When the (100) surface of SnWO4 (P21/c) is calculated with DFT-r2SCAN, the γ<sub>surf</sub> is 0.19 J/m².